vdW-DF2 gives an ultrathin sheet of WTeS [C2/m] (layer count 1) a hole mass (harmonic mean over directions) of 2.468 m_e.
PBE gives Zr2TiSiO8 [I-4m2] a mean electron effective mass of 1.62 m_e.
PBEsol gives the (1 0 1) facet of Tl2Au [I4/mcm] (6.7 Å thick film) a density of states within about 0.2 eV of the Fermi level of 0.468 states/eV per atom.
r²SCAN predicts that the (1 0 0) facet of Ga2NAs [Pmn2_1] (3.6 Å thick film) has a surface energy of 0.52 J/m2.
LDA predicts that the (11-20) facet of MoN [P6_3/mmc] (4.2 Å thick film) has a work function of 4.34 eV. In experiments on MoN (phase not stated), the work function is 5.33 eV (capacitor top electrode material).
PBEsol gives the (10-10) facet of ordered Hf0.5Zr0.5N [R-3m] (5.5 Å thick film) a mean distance to the nearest neighbour of 2.064 Å, a distance between the film's outermost nuclei of 4.279 Å and a shortest distance between two atoms of 2.023 Å.
PBEsol gives MgCdZnTe3 [P63mc] a volume of 31.8 Å³/atom.
r²SCAN predicts that neutral antisite In on the Al sublattice in ordered Al0.25In0.75P [P-43m] (32-atom supercell) has a mean outward shift of the defect site's first shell of neighbours of 0.150 Å and a largest shift of a host atom of 0.150 Å.
revTPSS predicts that a neutral S-on-Hf antisite in HfSnSSe3 [P3m1] (24-atom cell, from the pure elements) (remark: doubtful: it includes the strain energy of another functional's geometry) has a formation energy of 5.66 eV.
HSEsol predicts that GaInSSe [P-6m2] has a theoretical widest gap near the Fermi level of 1.178 eV and a theoretical gap between filled and empty levels of 1.178 eV.
LAK predicts that S substituting for N in Hf2CN [P4/mmm] (25% S) has a density of states within about 0.4 eV of the Fermi level of 0.230 states/eV per atom.
MEAM (force field) predicts that CoFeMn2 [P4mm] has a bulk modulus of 166 GPa.